Formula, Space group, Functional, Hole mass (harmonic mean over directions) [m_e]
PbCdTe2, R3m, LDA, 0.386